Calculations on orthorhombic LaTiTaO$_6$ (lanthanum titanium tantalum oxide) [Pna2$_1$] with MPB, on r²SCAN with the gap of HSE06 yield a short-wavelength limit of anomalous group-velocity dispersion in a waveguide of 647 nm.
Calculations on zinc-blende ZnSe [F-43m] with MPB, on r²SCAN with the gap of HSE06 yield a short-wavelength limit of anomalous group-velocity dispersion in a waveguide of 797 nm.
Calculations on orthorhombic La$_3$SbO$_7$ [Cmcm] with MPB, on r²SCAN with the gap of HSE06 yield a short-wavelength limit of anomalous group-velocity dispersion in a waveguide of 580 nm.
Calculations on tetragonal CaPbTe$_2$ (calcium lead telluride) [P4/mmm] with MPB, on r²SCAN+rVV10 with the gap of HSE06 (remark: the shortest wavelength that was tried) yield a short-wavelength limit of anomalous group-velocity dispersion in a waveguide of 989 nm.
Calculations on Pb2TiO(AsO4)2 [P21/c] with MPB, on r²SCAN with the gap of HSE06 yield a short-wavelength limit of anomalous group-velocity dispersion in a waveguide of 661 nm.
Calculations on monoclinic Sn$_3$WO$_6$ (tin tungsten oxide) [C2/c] with MPB, on r²SCAN+rVV10 with the gap of HSE06 yield a short-wavelength limit of anomalous group-velocity dispersion in a waveguide of 821 nm.
With MPB, on r²SCAN with the gap of HSE06, we obtain for trigonal Rb$_2$Mg$_2$Si$_2$O$_7$ [P$\bar{3}$1m] a short-wavelength limit of anomalous group-velocity dispersion in a waveguide of 554 nm.
Calculations on double perovskite Ba$_2$CaTeO$_6$ with MPB, on r²SCAN with the gap of HSE06 yield a short-wavelength limit of anomalous group-velocity dispersion in a waveguide of 567 nm.
Calculations on tetragonal Zn$_2$SiTe$_4$ [I$\bar{4}$2m] with MPB, on r²SCAN+rVV10 with the gap of HSE06 yield a short-wavelength limit of anomalous group-velocity dispersion in a waveguide of 766 nm.
With MPB, on r²SCAN with the gap of HSE06, we obtain for rhombohedral GaTe (gallium telluride) [R3m] (remark: the shortest wavelength that was tried) a short-wavelength limit of anomalous group-velocity dispersion in a waveguide of 2172 nm.
With MPB, on r²SCAN+rVV10 with the gap of HSE06, we obtain for Mg4Te3Se [P-43m] a short-wavelength limit of anomalous group-velocity dispersion in a waveguide of 786 nm.
Calculations on tetragonal NaTaN$_2$ (sodium tantalum nitride) [I$\bar{4}$2d] with MPB, on r²SCAN with the gap of HSE06 yield a short-wavelength limit of anomalous group-velocity dispersion in a waveguide of 733 nm.
With MPB, on r²SCAN with the gap of HSE06, we obtain for Ca3CdO4 [Pm-3m] a short-wavelength limit of anomalous group-velocity dispersion in a waveguide of 719 nm.
With MPB, on r²SCAN with the gap of HSE06, we obtain for triclinic Sr$_4$Zr$_3$TiO$_{12}$ (strontium zirconium titanium oxide) [P$\bar{1}$] a short-wavelength limit of anomalous group-velocity dispersion in a waveguide of 626 nm.
With MPB, on r²SCAN with the gap of HSE06, we obtain for cubic MgCd$_7$O$_8$ (magnesium cadmium oxide) [Fm$\bar{3}$m] (remark: the shortest wavelength that was tried) a short-wavelength limit of anomalous group-velocity dispersion in a waveguide of 1259 nm.
Calculations on K2Mg2Si2O7 [P-31m] with MPB, on r²SCAN with the gap of HSE06 yield a short-wavelength limit of anomalous group-velocity dispersion in a waveguide of 576 nm.
Calculations on monoclinic CaTiGeO$_5$ [C2/c] with MPB, on r²SCAN with the gap of HSE06 yield a short-wavelength limit of anomalous group-velocity dispersion in a waveguide of 731 nm.
Calculations on orthorhombic LiAlTiO$_4$ (lithium aluminum titanium oxide) [Imma] with MPB, on r²SCAN with the gap of HSE06 yield a short-wavelength limit of anomalous group-velocity dispersion in a waveguide of 688 nm.
With MPB, on r²SCAN with the gap of HSE06, we obtain for cubic AgTaO$_3$ a short-wavelength limit of anomalous group-velocity dispersion in a waveguide of 658 nm.
With MPB, on r²SCAN+rVV10 with the gap of HSE06, we obtain for triclinic In$_2$SiS$_3$ [P$\bar{1}$] a short-wavelength limit of anomalous group-velocity dispersion in a waveguide of 892 nm.
Calculations on rhombohedral ZnInAsSe [R3m] with MPB, on r²SCAN with the gap of HSE06 yield a short-wavelength limit of anomalous group-velocity dispersion in a waveguide of 1537 nm.
Calculations on Cd2Sn3O8 [P4332] with MPB, on r²SCAN with the gap of HSE06 yield a short-wavelength limit of anomalous group-velocity dispersion in a waveguide of 787 nm.
With MPB, on r²SCAN with the gap of HSE06, we obtain for trigonal Mg$_2$ZnAs$_2$ (magnesium zinc arsenide) [P3m1] (remark: the shortest wavelength that was tried) a short-wavelength limit of anomalous group-velocity dispersion in a waveguide of 1214 nm.
Calculations on tetragonal MgCdZn$_2$Te$_4$ (magnesium cadmium zinc telluride) [I$\bar{4}$] with MPB, on r²SCAN with the gap of HSE06 yield a short-wavelength limit of anomalous group-velocity dispersion in a waveguide of 832 nm.
Calculations on zircon-type HfSiO$_4$ with MPB, on r²SCAN with the gap of HSE06 yield a short-wavelength limit of anomalous group-velocity dispersion in a waveguide of 505 nm.
With MPB, on r²SCAN, we obtain for Ruddlesden-Popper Sr$_2$TiO$_4$ [I4/mmm] (gap: own) a short-wavelength limit of anomalous group-velocity dispersion in a waveguide of 802 nm.
With MPB, on r²SCAN with the gap of HSE06, we obtain for Mg2CdWO6 [R3] a short-wavelength limit of anomalous group-velocity dispersion in a waveguide of 682 nm.
With MPB, on r²SCAN with the gap of G0W0@r²SCAN, we obtain for orthorhombic Ag$_2$SiO$_3$ [P2$_1$2$_1$2$_1$] (gap: G0W0) a short-wavelength limit of anomalous group-velocity dispersion in a waveguide of 821 nm.
Calculations on orthorhombic Ti$_3$GeO$_8$ [C222] (gap: own) with MPB, on r²SCAN with the gap of HSE06 yield a short-wavelength limit of anomalous group-velocity dispersion in a waveguide of 652 nm.
Calculations on trigonal K$_2$Ca$_2$Si$_2$O$_7$ [P$\bar{3}$1m] with MPB, on r²SCAN with the gap of HSE06 yield a short-wavelength limit of anomalous group-velocity dispersion in a waveguide of 620 nm.
With MPB, on r²SCAN with the gap of HSE06, we obtain for tetragonal Pb$_2$ZrTiO$_6$ (lead zirconium titanium oxide) [P4mm] a short-wavelength limit of anomalous group-velocity dispersion in a waveguide of 627 nm.
With MPB, on r²SCAN+rVV10 with the gap of G0W0@r²SCAN, we obtain for tetragonal Cd$_4$BeTe$_5$ (cadmium beryllium telluride) [I$\bar{4}$] (gap: G0W0) a short-wavelength limit of anomalous group-velocity dispersion in a waveguide of 813 nm.